Simulation summary

Task: estimate the DFT (r2SCAN) result for Ba2Ga3Ge (space group Fmmm).
Answer: epitaxial strain on GaN(0001) (best simple match) 20.6 %